DFT results

Ir$_{2}$Ga (space group Pnma) / r2SCAN meta-GGA / computed bandgap energy 0.0 eV
Ag2CdSiSeS3 (space group Cm) / HSE06 hybrid DFT / computed bandgap energy 1.8 eV
AgCd$_{2}$AlSe$_{4}$ (space group I-42m) / HSE06 hybrid DFT / computed bandgap energy 1.9 eV
C$_{6}$H$_{5}$N$_{3}$ (space group Pna2$_{1}$) / HSE06 hybrid DFT / computed bandgap energy 4.4 eV